DFT results

the study of a magnetic slab (r2SCAN) predicts that Co8Se3S13 [Pm] has a bulk-to-surface increase in magnetic moment Δμ of the most strongly magnetic species of -0.47 Bohr magnetons.

the study of a magnetic slab (r2SCAN) gives Ni7Ti9O24 [R3] (face: (0 0 1)) a bulk-to-surface increase in magnetic moment Δμ of the most strongly magnetic species of -0.29 Bohr magnetons.